First-principles data

Formula	Space group	System	Theory	Surface energy σ [J m⁻²]
monoclinic LaMoN$_{3}$ (22-1)	C2/c	-	PBEsol	1.1
NiPd2Cd	P4/mmm	(101) surface	PBEsol	1.6
rhombohedral K$_{2}$CaY$_{2}$Te$_{5}$ (11-20)	R3m	-	r2SCAN+rVV10	0.7
rhombohedral Co$_{8}$AlSi$_{4}$ (11-20)	R-3m	-	PBEsol	2.0